compound & case & functional & remark & isotropic ¹⁷⁷Hf hyperfine coupling a [MHz] & axial ¹⁷⁷Hf hyperfine coupling b (A∥ = a + 2b) [MHz] \\
\hline
baddeleyite-type hafnia & W$_{\mathrm{Hf}}$ defect, charge -1, spin 3/2, about C1 symmetry, nucleus: Hf with 7 O at 2.05 to 2.26 Å, 3.37 Å from the atom with the most spin & r²SCAN on HSE06 geometries & hardly checked against measurements for such a metal; the isotropic part lacks core polarization & 5.20 & -0.14 \\